DFT results

PBE predicts that RuGe (ruthenium germanide) (space group Pm-3m, #221) (+1.2% [001] uniaxial strain) has a volume of 14.3 Å3/atom.
PBE gives Y4Pd4SiBi (space group P4/m) a formation energy from the elements of -0.83 eV per atom.
MACE-MPA-0+D3(BJ) (machine-learned potential) gives ordered InSe0.875S0.125 (space group P3m1, #156) (remark: without LO-TO splitting) a highest optical phonon frequency at Γ of 261 cm-1.
PBEsol predicts that Ba2LaCu3O7 (space group Pmmm) (-1.6% biaxial strain in the (001) plane) has a computed energy band gap of 0.00 eV.